DFT results

Within HSE06, a C-on-O substitution paired with a Sc-on-Hf substitution in monoclinic HfO2 (lowest-energy configuration for each charge state) (remark: the supercell may bias an open shell's anisotropy; its two charges lie on unlike sites or axes; it may have changed its form; not checked against measurements) is found to have a transition level above the valence band top at -2% biaxial strain in the (001) plane (+3/+2) of 2.992 eV.